{"compound": "Cl on O's site in amorphous In-Ga-Zn oxide (In:Ga:Zn = 1:1:2)", "system": "at an O site originally bonded to Zn at 1.93 Å, Zn at 2.01 Å, In at 2.08 Å, Zn at 2.11 Å, Fermi level at the conduction band minimum, against ½Cl2 and ½O2", "method": "DD-PBE0", "remark": "a learned potential made the glass; not checked against measurements; one site in one model; includes a lasting rearrangement of the glass", "formation energy at charge +1 [eV]": 1.54}
{"compound": "interstitial O2 molecule in a-GaZnO with Ga:Zn = 1:1", "system": "for E_F at the CB minimum and a reservoir of O2 gas, at the edge of a void where it settles at charge 0 as triplet O2 with a 2.33 Å O–Zn bond, the remaining O having zero metal coordination", "method": "HSE", "remark": "a learned potential made the glass; not checked against measurements, and a related check on crystals missed; without dispersion; one site in one model", "formation energy at charge 0 [eV]": 0.79, "formation energy at charge -1 [eV]": -0.60}
{"compound": "CH3CHCH(ads) on Ti5Si3(0001) with Si/Ti termination", "method": "rev-vdW-DF2", "remark": "this method missed its lab check; the program warned about an electronic state; some starts fell apart, so it may be short-lived", "formation energy relative to CH4(g) and H2(g) [eV]": 1.14}
{"compound": "C2H5(ads) on F-precovered Rh(111) with an F areal density of 9.9 × 10^14 cm⁻²", "system": "slab area 1.01 × 10⁻¹⁴ cm² per cell", "method": "optB88-vdW//rev-vdW-DF2", "remark": "the same calculation in rev-vdW-DF2 missed its lab check on clean surfaces", "formation energy relative to CH4(g) and H2(g) [eV]": 0.83, "change in adsorbate binding energy from the clean surface (positive = weakened, negative = strengthened) [eV]": -0.08}